Calculated properties

| formula | theory | remark | Hirshfeld partial charge on Co in the reaction product [e] |
|---|---|---|---|
| oxidative addition reaction Co(CO)$_3$ + Si$_2$H$_6$ → Co(SiH$_3$)$_2$(CO)$_3$ in the gas phase | ωB97X-D3(BJ) | the bond is only partly broken in the product | -0.07 |
| gas-phase oxidative addition CoCp(CO) + NH3 → CoH(NH2)Cp(CO) | ωB97X-D3(BJ) | - | 0.09 |